La₂GeTe₄ (C2/m, no. 12) by r²SCAN+rVV10 -> ρ 5.68 g cm⁻³, decomposition energy (negative if stable) 193 meV atom⁻¹, cohesive energy per atom 4.43 eV atom⁻¹
Ag₇Pt₅ (P-3m1, no. 164) by vdW-DF3-opt2 -> ρ 14.84 g cm⁻³, decomposition energy (negative if stable) 0 meV atom⁻¹, density of states at the Fermi level 0.40 per eV per atom
Mg2CdZnS4 (I-42m) by r²SCAN -> ρ 3.29 g cm⁻³, decomposition energy (negative if stable) 20 meV atom⁻¹, cohesive energy per atom 3.48 eV atom⁻¹
RuCs₄O₅ (C2, no. 5) by r²SCAN -> ρ 5.04 g cm⁻³, decomposition energy (negative if stable) -12 meV atom⁻¹, cohesive energy per atom 3.77 eV atom⁻¹
SnCdSbP (Cc, no. 9) by r²SCAN -> ρ 5.34 g cm⁻³, decomposition energy (negative if stable) 22 meV atom⁻¹, cohesive energy per atom 2.68 eV atom⁻¹
Ba₄CaCu₂O₉C (Cmm2, no. 35) by r²SCAN+U+rVV10 -> ρ 5.38 g cm⁻³
BaGa2Sb2O7 (C2) by r²SCAN+rVV10 -> ρ 4.99 g cm⁻³, decomposition energy (negative if stable) 37 meV atom⁻¹, cohesive energy per atom 4.87 eV atom⁻¹
Cd₂CaAs₂ (P-3m1, no. 164) by r²SCAN -> ρ 5.70 g cm⁻³, decomposition energy (negative if stable) -85 meV atom⁻¹, cohesive energy per atom 2.74 eV atom⁻¹ [expt.: density 5.74 g/cm³ (CaAl2Si2 type, X-ray density, X-ray diffraction)]
iron diboride (FeB₂) (Pnma, no. 62) by r²SCAN -> ρ 6.07 g cm⁻³, decomposition energy (negative if stable) 40 meV atom⁻¹, cohesive energy per atom 5.80 eV atom⁻¹
Co₃YB₂ (P6/mmm, no. 191) by r²SCAN -> ρ 7.40 g cm⁻³, decomposition energy (negative if stable) 34 meV atom⁻¹, cohesive energy per atom 5.52 eV atom⁻¹, density of states at the Fermi level 0.32 per eV per atom
ThCu2Sn2 (P4/nmm) by r²SCAN -> ρ 9.54 g cm⁻³, decomposition energy (negative if stable) 12 meV atom⁻¹, cohesive energy per atom 4.42 eV atom⁻¹, density of states at the Fermi level 0.22 per eV per atom
Al4SnO8 (C2/m) by r²SCAN -> ρ 4.30 g cm⁻³, decomposition energy (negative if stable) 38 meV atom⁻¹, cohesive energy per atom 6.03 eV atom⁻¹
Th₃RhTe₂ (P4/mmm, no. 123) by r²SCAN+rVV10 -> ρ 11.05 g cm⁻³, decomposition energy (negative if stable) 239 meV atom⁻¹, cohesive energy per atom 5.93 eV atom⁻¹, density of states at the Fermi level 0.89 per eV per atom
Sc5SnTe5 (C2/m) by r²SCAN+rVV10 -> ρ 5.44 g cm⁻³, decomposition energy (negative if stable) 20 meV atom⁻¹, cohesive energy per atom 4.64 eV atom⁻¹, density of states at the Fermi level 0.27 per eV per atom
Mg5ZnO6 (C2/m) by r²SCAN+U -> ρ 4.18 g cm⁻³, decomposition energy (negative if stable) 15 meV atom⁻¹
Ag2BeSiS4 (I-4) by r²SCAN+rVV10 -> ρ 4.19 g cm⁻³, decomposition energy (negative if stable) -4 meV atom⁻¹, cohesive energy per atom 4.08 eV atom⁻¹
K2Ca(CO3)2 (R-3m) by rev-vdW-DF2 -> ρ 2.63 g cm⁻³, decomposition energy (negative if stable) -16 meV atom⁻¹ [expt.: density 2.61 g/cm³ (buetschliite)]
monoclinic N2O4 (P21/c) by rev-vdW-DF2 -> ρ 1.91 g cm⁻³, decomposition energy (negative if stable) -92 meV atom⁻¹ [expt.: N2O4 (solid, Im-3): density 1.979 g/cm³ (78 K)]
Sc₄Th (Cmmm, no. 65) by r²SCAN -> ρ 5.24 g cm⁻³, decomposition energy (negative if stable) 49 meV atom⁻¹, cohesive energy per atom 4.36 eV atom⁻¹, density of states at the Fermi level 1.35 per eV per atom
ordered Mg₀.₂Cd₀.₈O (P-6m2, no. 187) by r²SCAN -> ρ 6.29 g cm⁻³, decomposition energy (negative if stable) 111 meV atom⁻¹, cohesive energy per atom 3.50 eV atom⁻¹, density of states at the Fermi level 0.04 per eV per atom
Cu2ZnSiTeSe3 (Cm) by r²SCAN+rVV10 -> ρ 5.49 g cm⁻³, decomposition energy (negative if stable) 28 meV atom⁻¹, cohesive energy per atom 3.56 eV atom⁻¹
InAsF₆ (R-3, no. 148) by r²SCAN+rVV10 -> ρ 4.37 g cm⁻³, decomposition energy (negative if stable) 284 meV atom⁻¹, cohesive energy per atom 3.63 eV atom⁻¹
zinc orthotellurate (Zn₃TeO₆) (C2/c, no. 15) by r²SCAN -> ρ 6.15 g cm⁻³, decomposition energy (negative if stable) 6 meV atom⁻¹, cohesive energy per atom 3.84 eV atom⁻¹
YFe2Si2 (I4/mmm) by r²SCAN+rVV10 -> ρ 5.51 g cm⁻³, decomposition energy (negative if stable) -31 meV atom⁻¹, cohesive energy per atom 5.36 eV atom⁻¹, density of states at the Fermi level 0.27 per eV per atom